DFT results

Calculations on the Si vacancy in CaSi$_{2}$ in R-3m with RPBE (remark: the same calculation in r2SCAN missed its lab check on diffusion in compounds) yield an activation energy for migration within the ab plane of 0.25 eV and a basal-plane diffusion activation energy Q, E$_{f}$ + E$_{m}$, stoichiometric composition at 300 °C of 1.07 eV.
Calculations on Ru migration by the interstitial mechanism in ZrC in Fm-3m with PBEsol on r²SCAN geometries (remark: not checked against measurements) yield a barrier to long-range 3D migration of 0.71 eV and a solution energy at the highest saddle point, relative to bulk Ru of 8.40 eV.
Calculations on Zr-Si divacancy in Zr2Si in I4/mcm with RPBE (remark: the same calculation in r2SCAN missed its lab check on diffusion in compounds; its lowest form is 2 × Si vacancy plus Si on Zr's site; a lower path may exist) yield an activation energy for migration within the ab plane of 1.46 eV, a basal-plane diffusion activation energy Q, E$_{f}$ + E$_{m}$, stoichiometric composition at 300 °C of 6.75 eV and an in-plane (basal) migration barrier E$_{m}$ (reference: lowest metastable intermediate on the path) of 1.42 eV.
Calculations on Au migration by the interstitial mechanism in MoSi2 in I4/mmm with RPBE on r²SCAN geometries (remark: not checked against measurements) yield a barrier to migration parallel to the (001) plane of 1.34 eV and an upper limit on the migration energy for diffusion in all three dimensions of 3.30 eV.
Calculations on Li migration by the interstitial mechanism in NiSi in Pnma (axes b < a < c) with PBEsol on r²SCAN geometries (remark: not checked against measurements) yield a diffusion barrier along [010] of 1.36 eV, a barrier to migration parallel to the (100) plane of 1.53 eV, a barrier to long-range 3D migration of 1.53 eV and a solution energy at the highest saddle point, relative to bulk Li of 2.90 eV.
With optB86b-vdW on r²SCAN geometries, we obtain for vacancy-mediated Si diffusion in TaN in P-6m2 (N-site substitutional–vacancy pair, vacancy also on the N site) (remark: not checked against measurements; activation energies built on it missed their lab check) a barrier to migration parallel to the (001) plane of 4.21 eV, an upper limit on the migration energy for diffusion in all three dimensions of 7.16 eV and an E$_{saddle}$,max (solute hops) − E$_{min}$ (solute–vacancy pair) of 2.91 eV.
Calculations on a vacant Si site on the Si-terminated (10-11) facet of TaSi$_{2}$ in the C40 structure (as-cleaved surface cell kept, top atoms shifted to the lowest minimum found) with RPBE (remark: the same calculation in r2SCAN missed its lab check on pure metals' adatoms; its lowest form is 2 × Si vacancy plus Si adatom; a lower path may exist) yield a diffusion barrier E$_{m}$ along [010] of 1.15 eV, a diffusion activation energy parallel to [010], including the defect formation energy, for the stoichiometric crystal at 300 °C of 1.55 eV, a diffusion barrier along [010] measured from the lowest-energy metastable state on the pathway of 1.05 eV, an energy barrier to migration at right angles to [010] of 1.31 eV, a sum of formation and migration energies for diffusion across [010], stoichiometric composition at 300 °C of 1.71 eV and an E$_{m}$ across [010] (from the lowest metastable state on the path) of 1.21 eV.
With RPBE on r²SCAN geometries, we obtain for Al$_\text{i}$ migration in TaTiN$_{2}$ in I4$_{1}$/amd (alloy with an ordered atomic arrangement) (remark: not checked against measurements) a diffusion barrier along [100] of 0.79 eV, a barrier to long-range 3D migration of 0.93 eV and a solution energy at the highest saddle point, relative to bulk Al of 8.44 eV.
Calculations on V$_\text{In}$-mediated Ga$_\text{In}$ diffusion in c-In$_{2}$O$_{3}$ (path: the lowest for long-range travel, charge -3) with GGA-PBEsol (remark: not checked against measurements) yield an E$_{m}$ of 1.83 eV.
With r²SCAN, we obtain for Cu$_\text{i}$ migration in TaB$_{2}$ in P6/mmm (remark: not checked against measurements; the ideal crystal is unstable in this method) a barrier to long-range 3D migration of 3.50 eV, a solution energy at the highest saddle point, relative to bulk Cu of 9.34 eV, a relative energy of the true interstitial configuration, referenced to the most stable configuration with the atom on a host site of 3.18 eV and a migration barrier for purely interstitial diffusion, without occupying a host lattice site of 0.32 eV.
Calculations on vacancy-mediated Al diffusion in Cu in Fm-3m (Cu-site substitutional–vacancy pair, vacancy also on the Cu site) with PBEsol on r²SCAN geometries (remark: not checked against measurements) yield a barrier to long-range 3D migration of 0.79 eV, an E$_{saddle}$,max (solute hops) − E$_{min}$ (solute–vacancy pair) of 0.60 eV and a vacancy–solute binding energy, positive for attraction of 0.09 eV.
With RPBE, we obtain for the Zr adatom on Al-terminated D023 Al3Zr(103) (ideal cut, lowest-energy termination) (remark: the same calculation in r2SCAN missed its lab check on pure metals' adatoms; its lowest form is Zr on Al's site plus Al adatom; a lower form of the defect may exist; uses lower magnetic states in which it wasn't relaxed; this ideal face wouldn't be stable in equilibrium) a diffusion barrier E$_{m}$ along [010] of 1.13 eV, a diffusion activation energy parallel to [010], including the defect formation energy, for the stoichiometric crystal at 300 °C of 2.02 eV and a saddle-point energy E$_{sp}$ for jumps parallel to [010], measured from the unreconstructed defect of 1.09 eV.
With r²SCAN, we obtain for Ga migration by the vacancy mechanism in C in Fd-3m (path: the lowest for long-range travel, on C's site, paired with a vacancy of C, charge -2) (remark: depends on the cell's size) an E$_{m}$ of 8.15 eV.
With r²SCAN, we obtain for W$_\text{i}$ migration in Si (path: the lowest for long-range travel, charge 0) (remark: a change of spin could lower the barrier) an E$_{m}$ of 2.29 eV.
With r²SCAN, we obtain for interstitial Al in Al5W in P6322 (remark: this method missed its lab check on diffusion in compounds) an activation energy for migration within the ab plane of 0.28 eV, a basal-plane diffusion activation energy Q, E$_{f}$ + E$_{m}$, stoichiometric composition at 300 °C of 4.98 eV, a migration barrier along c of 0.23 eV and a Q∥c (formation plus migration), stoichiometric crystal at 300 °C of 4.93 eV.
Calculations on diffusion of the interstitial N along the Σ3 (112)[1-10] symmetric tilt grain boundary in CsCl-type IrAl with RPBE (remark: not checked against measurements) yield a diffusion barrier along [1-10] of 1.19 eV, a diffusion barrier along [11-1] of 1.70 eV, a migration barrier along the easiest direction, referenced to bulk of 0.75 eV and a migration barrier in the easiest direction minus the bulk's, plus the segregation energy of -1.08 eV.
Calculations on vacancy-mediated Zn diffusion in HfN in Fm-3m (N-site substitutional–vacancy pair, vacancy also on the N site) with optB86b-vdW on r²SCAN geometries (remark: not checked against measurements; activation energies built on it missed their lab check) yield a barrier to long-range 3D migration of 3.44 eV and an E$_{saddle}$,max (solute hops) − E$_{min}$ (solute–vacancy pair) of 3.44 eV.
Calculations on Ru$_\text{i}$ migration in Ta$_{2}$N in P-31m with r²SCAN (remark: not checked against measurements; a lower, disordered structure isn't counted) yield a barrier to migration parallel to the (001) plane of 0.70 eV, a barrier to long-range 3D migration of 1.46 eV and a solution energy at the highest saddle point, relative to bulk Ru of 7.42 eV.
With r²SCAN, we obtain for the Al vacancy in Al$_{3}$Ni$_{2}$ in P-3m1 (remark: this method missed its lab check on diffusion in compounds) an activation energy for migration within the ab plane of 0.71 eV, a basal-plane diffusion activation energy Q, E$_{f}$ + E$_{m}$, stoichiometric composition at 300 °C of 3.74 eV, an in-plane (basal) migration barrier E$_{m}$ (reference: lowest metastable intermediate on the path) of 0.66 eV, a migration barrier along c of 1.03 eV and a Q∥c (formation plus migration), stoichiometric crystal at 300 °C of 4.06 eV.
Calculations on diffusion of the pair of substitutional O and a vacancy on N sites along the Σ3 (111)[1-10] symmetric tilt grain boundary in rock-salt TiN with RPBE (remark: not checked against measurements) yield a diffusion barrier along [1-10] of 2.77 eV, a diffusion barrier along [11-2] of 2.77 eV, a migration barrier along the easiest direction, referenced to bulk of -0.24 eV and a migration barrier in the easiest direction minus the bulk's, plus the segregation energy of -0.40 eV.
With HSE, we obtain for F$_\text{i}$ migration in MgO (path: the lowest for long-range travel, charge +1) (remark: not checked against measurements) an E$_{m}$ of 2.72 eV, an activation volume for migration (positive when the barrier increases with pressure) of 0.9 Å³, a dE_m/dε for in-plane biaxial strain, (001) plane (ε > 0 in tension, min. over orientations) of -138 meV/%, a rate of change of the diffusion barrier with equibiaxial tensile strain in the (001) plane, highest value over orientations of 50 meV/%, a smallest signed change in migration barrier per unit tensile strain over all orientations, uniaxial stress along [110] of -106 meV/% and a largest (most positive) strain coefficient of the migration energy among orientations, under uniaxial tension along [110] of 24 meV/%.
With RPBE on r²SCAN geometries, we obtain for vacancy-mediated Co diffusion in MoN in Pnma (on the Mo site, paired with a V_Mo, axes b < c < a) (remark: not checked against measurements; the perfect host can distort, which makes this less sure; activation energies built on it missed their lab check) a diffusion barrier along [010] of 2.14 eV, an upper-bound migration barrier for diffusion in the (100) plane of 2.54 eV and an E$_{saddle}$,max (solute hops) − E$_{min}$ (solute–vacancy pair) of 0.92 eV.
With RPBE on r²SCAN geometries, we obtain for Ru migration by the interstitial mechanism in TaC in Fm-3m (remark: not checked against measurements) a barrier to long-range 3D migration of 1.13 eV and a solution energy at the highest saddle point, relative to bulk Ru of 9.81 eV.
Calculations on diffusion of the Al self-interstitial in bulk NiAl with RPBE+D4 (remark: the same calculation in r2SCAN missed its lab check; the defect's lowest form includes an antisite, and might come apart) yield a migration energy barrier of 0.28 eV.
With HSE, we obtain for B$_\text{i}$ migration in GaAs (path: the lowest for long-range travel, charge +1) an E$_{m}$ of 0.80 eV.
With r²SCAN, we obtain for W migration by the vacancy mechanism in W2N in I41/amd (self-diffusion) (remark: not checked against measurements; may be off by 1 eV or more, as the host rearranges round the W vacancy; the host's order may not be its lowest; the ideal crystal is unstable in this method; two searches gave different forms of the vacancy; activation energies built on it missed their lab check) a barrier to long-range 3D migration of 5.46 eV.
Calculations on Mo migration by the vacancy mechanism in Ti5Si3 in P63/mcm (on Ti's site, paired with a vacancy of Ti) with r²SCAN (remark: not checked against measurements; a lower path may be missing; activation energies built on it missed their lab check) yield a diffusion barrier along [001] of 3.19 eV, an upper limit on the migration energy for diffusion in all three dimensions of 4.34 eV and an E$_{saddle}$,max (solute hops) − E$_{min}$ (solute–vacancy pair) of 2.93 eV.
With r²SCAN+rVV10, we obtain for diffusion of the Si vacancy along the coincidence interface of Pnma NiSi(010) with two sheets of graphene (cell matching 4:21, misorientation 12.6°, strain on graphene 2.4%/1%) (remark: the same calculation in r2SCAN missed its lab check; an idealized interface) a diffusion barrier along [100] of 1.16 eV, a diffusion barrier along [00-1] of 1.16 eV, a migration barrier along the easiest direction, referenced to bulk of 0.19 eV and a migration barrier in the easiest direction minus the bulk's, plus the segregation energy of -0.93 eV.
With GGA-PBEsol, we obtain for P$_\text{i}$ migration in 4H-SiC in P6$_{3}$mc (path: the lowest for long-range travel within one plane, charge +3) (remark: not checked against measurements) an E$_{m}$ of 1.00 eV.
Calculations on migration of the Ti vacancy in TiSi$_{2}$ in Fddd (matrix self-diffusion, conventional cell with a < b < c) with RPBE on r²SCAN geometries (remark: not checked against measurements; an upper bound; activation energies built on it missed their lab check) yield a diffusion barrier along [011] of 3.57 eV and an upper limit on the migration energy for diffusion in all three dimensions of 4.34 eV.
Calculations on vacancy-mediated Li diffusion in Al$_{2}$Cu in I4/mcm (Al-site substitutional–vacancy pair, vacancy also on the Al site) with PBEsol on r²SCAN geometries (remark: not checked against measurements; an upper bound; activation energies built on it missed their lab check) yield a barrier to migration parallel to the (110) plane of 1.00 eV, an upper limit on the migration energy for diffusion in all three dimensions of 1.46 eV and an E$_{saddle}$,max (solute hops) − E$_{min}$ (solute–vacancy pair) of 0.64 eV.
Calculations on a Si self-interstitial in NbSi$_{2}$ in P6$_{2}$22 with RPBE (remark: the same calculation in r2SCAN missed its lab check on diffusion in compounds) yield an activation energy for migration within the ab plane of 0.48 eV, a basal-plane diffusion activation energy Q, E$_{f}$ + E$_{m}$, stoichiometric composition at 300 °C of 3.69 eV, a migration barrier along c of 0.48 eV and a Q∥c (formation plus migration), stoichiometric crystal at 300 °C of 3.69 eV.